{"formula": "Ag2CuNi", "sg": "Cmm2", "case": "2/2 superlattice", "xc": "PBEsol+SOC", "DOS near EF (about ±0.4 eV) [states/eV per atom]": 0.663}
{"formula": "CaLaSe2", "sg": "P4/mmm", "xc": "MVS", "DOS near EF (about ±0.4 eV) [states/eV per atom]": 0.348}
{"formula": "Co8FeAg", "sg": "P2/m", "case": "1/1 superlattice", "xc": "HSE", "DOS near EF (about ±0.4 eV) [states/eV per atom]": 0.322, "spin polarisation near the Fermi level [%]": -41.57, "largest local spin magnetic moment μ_spin [Bohr magnetons]": 3.238}
{"formula": "HfTaSi", "sg": "Pnma", "xc": "GGA-PBEsol", "DOS near EF (about ±0.4 eV) [states/eV per atom]": 0.551}
{"formula": "PuRh3B2", "sg": "P6/mmm", "xc": "WC", "DOS near EF (about ±0.4 eV) [states/eV per atom]": 1.104, "spin polarisation near the Fermi level [%]": 69.66, "largest local spin magnetic moment μ_spin [Bohr magnetons]": 4.897}
{"formula": "YGaGe2", "sg": "P4/mmm", "xc": "r²SCAN+rVV10", "DOS near EF (about ±0.4 eV) [states/eV per atom]": 0.358}
{"formula": "BaSr3In4P4", "sg": "I4mm", "xc": "GGA-PBEsol", "DOS near EF (about ±0.4 eV) [states/eV per atom]": 0.302}
{"formula": "NbMoW6", "sg": "Pmmm", "case": "1/1 superlattice", "xc": "GGA-PBEsol", "DOS near EF (about ±0.4 eV) [states/eV per atom]": 0.462, "Voigt–Reuss–Hill shear modulus [GPa]": 138.4, "E_VRH [GPa]": 359.6, "Poisson's ratio (Hill)": 0.299, "longitudinal sound speed in the polycrystalline material [km s⁻¹]": 5.338, "isotropic aggregate VS [km s⁻¹]": 2.859}